compound & space group & case & theory & result \\
\hline
orthorhombic Co₄Ni(001) & Immm, no. 71 & slab thickness = 12.2 Å & PBEsol+DMFT & max. long-lived d moment (PM state) 1.314 Bohr magnetons; max. instantaneous d moment 1.787 Bohr magnetons; quasiparticle mass enhancement 1/Z 2.599 \\
rhombohedral Co₂Pd₃Ni₂(112̄0) & R3m, no. 160 & slab thickness = 3.9 Å & PBEsol+DMFT & max. long-lived d moment (PM state) 1.865 Bohr magnetons; max. instantaneous d moment 1.984 Bohr magnetons \\
TiTaRu2 & Cmmm & - & PBEsol+DMFT & max. long-lived d moment (PM state) 0.107 Bohr magnetons; max. instantaneous d moment 1.565 Bohr magnetons \\
InCrO2 & R-3m & - & PBEsol+DMFT & max. long-lived d moment (PM state) 2.923 Bohr magnetons; max. instantaneous d moment 3.067 Bohr magnetons \\
tetragonal NiTa₂O₆ & P4₂/mnm, no. 136 & Au_Ta center, on 1 of 8 sublattice sites & PBEsol+DMFT & max. long-lived d moment (PM state) 1.861 Bohr magnetons; max. instantaneous d moment 1.902 Bohr magnetons \\
MgLa2N2 & I4/mmm & Mn substituting for Mg, 1 in 5 & PBEsol+DMFT & max. long-lived d moment (PM state) 4.159 Bohr magnetons; max. instantaneous d moment 4.261 Bohr magnetons \\
tetragonal SrVCoP₂ & I4̄m2, no. 119 & Cu_Co center, on 1 of 5 sublattice sites & PBEsol+DMFT & max. long-lived d moment (PM state) 0.722 Bohr magnetons; max. instantaneous d moment 2.001 Bohr magnetons \\
monoclinic FePd₄Co₂Pt₂ & C2/m, no. 12 & - & PBEsol+DMFT & max. long-lived d moment (PM state) 2.926 Bohr magnetons; max. instantaneous d moment 3.043 Bohr magnetons \\
awaruite (Ni₃Fe) & - & Mo_Fe center, x_Mo = 25% & PBEsol+DMFT & max. long-lived d moment (PM state) 2.599 Bohr magnetons; max. instantaneous d moment 2.787 Bohr magnetons \\
Cu2Sb-type MnAlGe & P4/nmm & Si substituting for Mn, 25% Si & PBEsol+DMFT & max. long-lived d moment (PM state) 1.314 Bohr magnetons; max. instantaneous d moment 2.224 Bohr magnetons \\
trigonal KFeMo₂O₈ & P3̄m1, no. 164 & - & PBEsol+DMFT & max. long-lived d moment (PM state) 4.655 Bohr magnetons; max. instantaneous d moment 4.690 Bohr magnetons \\
tetragonal Pt₄NiAg(110) & P4/mmm, no. 123 & slab thickness = 3.9 Å & PBEsol+DMFT & max. long-lived d moment (PM state) 0.479 Bohr magnetons; max. instantaneous d moment 1.071 Bohr magnetons; quasiparticle mass enhancement 1/Z 1.273 \\